First-principles data

Within PET-OMAD-S (machine-learned potential), HfSeSi [P4/nmm] (remark: without LO-TO splitting) is found to have a top zone-centre optical mode of 332 cm^-1. Ga$_4$LaSc [P6/mmm] was studied in SevenNet-0 (machine-learned potential), where its C$_{44}$ equals 20.54 GPa, its Poisson's ratio (Hill) equals 0.388, its aggregate compressional wave velocity V$_P$ equals 3.829 km s⁻¹, its transverse sound velocity v$_t$ of the polycrystalline aggregate equals 1.640 km s⁻¹ and its elastic Debye temperature θ$_D$ equals 201.1 K.